DFT results

Formula	Case	Method	Remark	Position of the band's lowest-lying mode in the harmonic approximation [cm^-1]	Maximum harmonic wavenumber among the band's modes [cm^-1]
α-cristobalite SiO2(101) with 4.9 single silanols per nm²	band of the twist of CH2 bonded to C and Ru (mixed with the rock of CH2 bonded to C and Ru; 2 modes per cell) at the reacting site after the step O-H* + Ru(EtCp)(dmpd) → O-Ru(dmpd)* + EtCpH (dmpd = 2,4-dimethylpentadienyl), 1.6 nm² cell	r2SCAN+rVV10	such values missed their lab check in r2SCAN+rVV10; the product may have lower forms	832	858